* ordered Ge0.75Si0.25O2 in Cmmm, (100) biaxial strain, ε = +1%: rigid-ion Morse (force field) volume per atom 9 Å³ per atom